Computed values

At the HSE06 level, the complex formed by a N-site vacancy and a Mg-on-B substitution in h-boron nitride (at the measured lattice, charge -1, spin 1/2, about Cs symmetry, nucleus: B with 2 N at 1.46 to 1.55 Å, with the most spin, mean of 2 alike) shows a quadrupole coupling eQVzz/h of ¹¹B of 2.06 MHz, a field-gradient asymmetry η of 0.33, a net spin on the atom (in its Voronoi cell) of 0.285 electrons, a net s spin on the atom (in its PAW sphere) of 0.009 electrons and a net p spin on the atom (in its PAW sphere) of 0.117 electrons.